Q: What does rev-vdW-DF2 give for the dissociation step *CC(O)CHCO → *CHC(C)O + *CO on the (111) facet of Mo?
A: The C–C separation in the transition state of the bond undergoing scission is 1.81 angstrom, the absolute value of the transition-state imaginary frequency, frozen slab is 292 cm-1, the q_Bader(ads) at the TS is -2.82 e and the ZPE(TS) − ZPE(reactant state) is -0.07 eV.

Task: estimate the rev-vdW-DF2//r2SCAN+rVV10 result for the reaction SiHCl3(g) → SiCl3* + H* (dissociative adsorption) at the two atoms of one dimer (bare Si and bare Si) on otherwise H-passivated Si(001)-2×1 surface (2.36 nm² surface cell) (remark: r2SCAN+rVV10 missed its lab check on barriers).
Answer: activation energy from the adsorbed state 0.36 eV, saddle-point energy relative to the separated reactants -0.01 eV, ΔE‡_rev 2.38 eV and overall energy barrier (largest rise from any state to a later one) 0.36 eV